{"compound": "reaction RuOCl4(g) + e⁻ → RuCl4⁺(g) + O(g) + 2e⁻", "method": "r2SCAN-D4//ωB97X-D3(BJ)", "remark": "not checked against measurements", "thermodynamic energy threshold E_thr at 0 K [eV]": 12.85}
{"compound": "β-phase Si3N4(0001) covered by 6.0 OH and 6.0 NH per nm²", "system": "reaction O-H* + MoO2(acac)2 → O-MoO(OH)(acac)2* (MoO2(acac)2 = bis(acetylacetonato)dioxomolybdenum), 1.50 nm² cell, gas at 10 Pa", "method": "transition-state theory on rev-vdW-DF2//r2SCAN+rVV10", "remark": "this method missed its lab check on sticking probabilities; a higher saddle may lie on the way; an unconfirmed saddle; from a constrained structure, not a true saddle; the product can fall back, so it assumes a further step that takes 1 s; the slab has a lower form; with estimated vibrations", "log10 of the site-normalised net rate (s⁻¹) at 150 °C, parallel reactions not considered": -10.5, "log10 of the site-normalised net rate (s⁻¹) at 250 °C, parallel reactions not considered": -11.6, "log10 of the site-normalised net rate (s⁻¹) at 350 °C, parallel reactions not considered": -12.3, "log10 of the site-normalised net rate (s⁻¹) at 450 °C, parallel reactions not considered": -12.8}
{"compound": "adsorbate-free Pt(111)", "system": "one impact of a neutral 4 eV Xe atom, incident at 45° from the normal, on a line that passes 1.53 Å from Pt at the top and 1.54 Å from Pt at the top, slab at 0 K, depths below the host's highest atom, negative above it", "method": "r2SCAN molecular dynamics", "remark": "one trajectory, not a mean", "kinetic energy of the substrate at t = 466.3 fs [eV]": 0.44}
{"compound": "SiF3CH3* dissociation into CH3* and SiF3* on W(110)", "method": "rev-vdW-DF2", "remark": "this method missed its lab check; DFT didn't follow the whole path", "reaction barrier measured from the adsorbed reactant [eV]": 0.53, "transition-state energy relative to the gas-phase reactant [eV]": 0.22}
{"compound": "CBr2 + F⁺ + 2e⁻ channel in the electron ionization of gas-phase CFBr2", "method": "ωB97M-V//ωB97X-D3(BJ)", "remark": "not checked against measurements", "thermodynamic energy threshold E_thr at 0 K [eV]": 21.67}
{"compound": "CH2CHCHCH2* + O* → CH2CHCHCH* + OH* step on the (111) surface of Rh", "method": "optB88-vdW//rev-vdW-DF2", "remark": "not checked against measurements", "surface reaction energy ΔE, each adsorbate in its own cell [eV]": 0.25}
{"compound": "gas-phase dissociative ionization e⁻ + Ti(allyl)Cl3 → Ti(allyl)Cl2 + Cl⁺ + 2 e⁻", "method": "B2GP-PLYP-D3(BJ)//ωB97X-D3(BJ)", "remark": "not checked against measurements", "thermodynamic energy threshold E_thr at 0 K [eV]": 16.60}
{"compound": "amorphous mixed oxide of indium, gallium and zinc in the atomic proportions 4:2:3", "system": "Ga atom (bonded to 4 O and 1 H; to 5 O without the defect; 1.98 Å from the defect) at an O vacancy holding one H (charge +1; as H on metal; the missing O was bonded to 2 In and 2 Ga; nearest metals Ga at 1.8 Å, Ga at 2.1 Å, In at 2.5 Å, In at 2.5 Å and Zn at 3.2 Å)", "method": "LAK on r2SCAN geometries", "remark": "such values missed their lab check; a learned potential made the glass", "C_Q (e²qQ/h) of ⁷¹Ga [MHz]": 22.0}
{"compound": "CH3CH2CH2CH3 on the mixed aluminum/scandium-terminated Al3Sc (111) surface", "method": "RPBE//rev-vdW-DF2", "remark": "the same calculation in rev-vdW-DF2 missed its lab check", "E_ads (negative if bound) [eV]": 0.20, "formation energy referenced to gas-phase CH4 and H2 [eV]": 2.59}
{"compound": "reaction Ti(CH3CH(CH3)O)(NH2)* → Ti(CH3CH(CH3)O)(NH)* + H* on N/Ti-terminated TiN(100)", "method": "rev-vdW-DF2", "remark": "this method missed its lab check; the barrier may be too low, as DFT didn't follow the whole path", "reaction barrier measured from the adsorbed reactant [eV]": 0.82}
{"compound": "bcc W(110) under a thin melt-quenched SiO2 layer deposited with about 4 extra O atoms per nm²", "system": "layer of 44 atoms per nm², mean of 2 samples, 114 Å² surface cell", "method": "PBEsol + Boltzmann transport", "remark": "the same calculation in r2SCAN missed its lab check; a learned potential made the layer", "diffuse scattering fraction 1 - p (0 for specular scattering)": 0.649, "⟨Δρ·d⟩ per surface, average over current directions, thick film [μΩ cm nm]": 8.71, "resistivity size-effect coefficient per surface, Δρ × t, thick-film limit, transport along [001] [μΩ cm nm]": 10.78, "resistivity size-effect coefficient per surface, Δρ × t, thick-film limit, transport along [1-10] [μΩ cm nm]": 6.63}
{"compound": "fcc-Cu(111)/Cl/fcc-Cu(111) with an interfacial Cl areal density of 7.5 nm⁻²", "system": "listed from the bottom up, close-packed rows parallel, the two leads aligned", "method": "DFT-r2SCAN", "remark": "an idealized interface", "net Bader charge per unit area of the Cl [e/nm²]": -4.4}
{"compound": "wurtzite-type ZnO with calcium substituted on 8.33% of the cation sites", "system": "(0001) film at -2% biaxial strain, one quasi-random Zn44Ca4O48 cell", "method": "DFT-PBEsol", "remark": "not checked against measurements", "a-axis lattice constant [angstrom]": 3.207, "lattice constant c [angstrom]": 5.347}
{"compound": "gaseous Ir(hfac)⁺", "system": "cation of: (hexafluoroacetylacetonato)iridium", "method": "ωB97M-V//ωB97X-D3(BJ)", "2S+1 (ground state)": 2}
{"compound": "amorphous mixed oxide of indium, gallium and zinc in the atomic proportions 4:1:1", "system": "O atom (bonded to 2 Ga and 1 Zn at 1.85 to 1.99 Å), defect-free, quenched sample 1", "method": "DFT-r2SCAN", "remark": "such values missed their lab check; a learned potential made the glass", "NQCC C_Q for ¹⁷O [MHz]": 5.47, "quadrupolar asymmetry parameter η_Q": 0.38}
{"compound": "gas-phase dissociative ionization e⁻ + IrMe(CO)4 → IrMe(CO)3 + CO⁺ + 2 e⁻", "method": "PBE0-D3(BJ)//ωB97X-D3(BJ)", "remark": "not checked against measurements", "thermodynamic energy threshold E_thr at 0 K [eV]": 15.02}